Calculated properties

P-4m2 InAlP2 with 3.4×10²⁰ Ge atoms/cm³ occupying 3.12% of the Al positions (ordered alloy, periodically repeated neutral dopants, lattice constants fixed at the undoped r2SCAN values, no SOC) was studied in r2SCAN (remark: not checked against measurements), where its projection of the CBM state onto Ge equals 1.4 % and its conduction-band-edge spin splitting ΔE_c (minority − majority) equals 0.007 eV.